Na4GeCS6 (Cm) / DFT (PBE) / direction-averaged optical dielectric constant: 3.996 / orientationally averaged refractive index in the long-wavelength limit: 1.999
MgAl2SiO6 (P-3m1) / PBE+D3(BJ) / hole effective mass mh* harmonically averaged over directions: 1.260 m0
In2AlSb3 (I-4m2), +1% biaxial strain in the (001) plane / DFT (PBEsol) / mean atomic volume: 33.0 Å³ per atom
CsTlCl3 (cesium thallium trichloride) (Fm-3m), biaxially strained by -1% in the (001) plane / SevenNet-l3i5 (machine-learned potential) / energy relative to the unstrained structure: 0.917 meV per atom / average of the two in-plane principal stresses (tension taken as positive): -0.414 GPa